Computed values

Q: What does HSE06@PBE give for the gallium aluminum nitride Ga$_5$AlN$_6$ in Cm (biaxially strained by +2.4% in the (010) plane)?
A: The calculated minimum direct band gap is 2.914 eV.